DFT results

Within PBEsol, the band of the antisymmetric deformation of CH3 bonded to Si (6 modes per cell) at the reacting site before the step O-H* + HfCl4 → O-HfCl3* + HCl on α-cristobalite SiO2(101) with 2.4 OSiMe3 and 2.4 OH per nm² (1.6 nm² cell) (remark: not checked against measurements; one of several forms of this termination) is found to have an absolute IR intensity A per cell (E-field perpendicular to the surface) of 4.9 km/mol.